Calculated properties

1. Ba2 Se4 Ti1(100) slab (I4/mmm), 4.9 Å thick film: HSE06 ionization energy 4.93 eV
2. calcium zirconate (CaZrO₃) (R3c), (112̄0) facet, 8.4 Å thick film: r2SCAN ionization energy 6.19 eV
3. silver antimony sulfide (AgSbS₂) (Pnma), (100) facet, 6.2 Å thick film: HSE06 ionization energy 6.05 eV
4. Ba2AuN (R3m), (11-20) surface, 7.9 Å film: r2SCAN ionization energy 2.54 eV
5. MgCd2STe2 (Cm), (010) surface, 11.0 Å film: r2SCAN+D3(BJ)-ATM ionization energy 5.92 eV
6. Br1 H1 I1 Y1 (R3m), free-standing 2D crystal, 1L: LDA (remark: doubtful) ionization energy 6.54 eV
7. Ga1 In5 Sb6(100) slab (C2), 20.5 Å thick film: HISS+SOC ionization energy 4.82 eV
8. PbO2 (Pnma), (001) surface, 5.6 Å film: BEEF-vdW ionization energy 7.50 eV